Simulation summary

- Ta2CN (P4/mmm): r²SCAN scattering efficiency of the most intense Raman band 0 ×10⁻⁹ per cm per sr, summed Raman efficiency ΣS_i (all peaks) 0 ×10⁻⁹ per cm per sr
- rock-salt lanthanum monosulphide (Fm-3m): r²SCAN+rVV10 scattering efficiency of the most intense Raman band 0 ×10⁻⁹ per cm per sr, summed Raman efficiency ΣS_i (all peaks) 0 ×10⁻⁹ per cm per sr
- L12 MgAg3 (Pm-3m): r²SCAN scattering efficiency of the most intense Raman band 0 ×10⁻⁹ per cm per sr, summed Raman efficiency ΣS_i (all peaks) 0 ×10⁻⁹ per cm per sr
- Cu3Au-type MnNi3: r²SCAN scattering efficiency of the most intense Raman band 0 ×10⁻⁹ per cm per sr, summed Raman efficiency ΣS_i (all peaks) 0 ×10⁻⁹ per cm per sr
- B2 ScAg: r²SCAN scattering efficiency of the most intense Raman band 0 ×10⁻⁹ per cm per sr, summed Raman efficiency ΣS_i (all peaks) 0 ×10⁻⁹ per cm per sr
- rock-salt EuTe (Fm-3m): r²SCAN+rVV10 scattering efficiency of the most intense Raman band 0 ×10⁻⁹ per cm per sr, summed Raman efficiency ΣS_i (all peaks) 0 ×10⁻⁹ per cm per sr
- HoIn3 (Pm-3m): r²SCAN scattering efficiency of the most intense Raman band 0 ×10⁻⁹ per cm per sr, summed Raman efficiency ΣS_i (all peaks) 0 ×10⁻⁹ per cm per sr
- rock-salt SrTe (Fm-3m): r²SCAN+rVV10 and r²SCAN scattering efficiency of the most intense Raman band 0 ×10⁻⁹ per cm per sr, summed Raman efficiency ΣS_i (all peaks) 0 ×10⁻⁹ per cm per sr, orientationally averaged clamped-ion permittivity 5.37
- NbO (Pm-3m): r²SCAN scattering efficiency of the most intense Raman band 0 ×10⁻⁹ per cm per sr, summed Raman efficiency ΣS_i (all peaks) 0 ×10⁻⁹ per cm per sr
- Mn3AuN (Pm-3m): r²SCAN scattering efficiency of the most intense Raman band 0 ×10⁻⁹ per cm per sr, summed Raman efficiency ΣS_i (all peaks) 0 ×10⁻⁹ per cm per sr
- rock-salt hafnium(III) nitride: r²SCAN scattering efficiency of the most intense Raman band 0 ×10⁻⁹ per cm per sr, summed Raman efficiency ΣS_i (all peaks) 0 ×10⁻⁹ per cm per sr
- inverse perovskite Sc3InN: r²SCAN scattering efficiency of the most intense Raman band 0 ×10⁻⁹ per cm per sr, summed Raman efficiency ΣS_i (all peaks) 0 ×10⁻⁹ per cm per sr
- L12 Fe3Pt (Pm-3m): r²SCAN scattering efficiency of the most intense Raman band 0 ×10⁻⁹ per cm per sr, summed Raman efficiency ΣS_i (all peaks) 0 ×10⁻⁹ per cm per sr
- TiVN2 (P4/mmm): r²SCAN scattering efficiency of the most intense Raman band 0 ×10⁻⁹ per cm per sr, summed Raman efficiency ΣS_i (all peaks) 0 ×10⁻⁹ per cm per sr